formula	symmetry	method	theoretical band gap [eV]
YbYI5	P21/c	r2SCAN+rVV10	0.56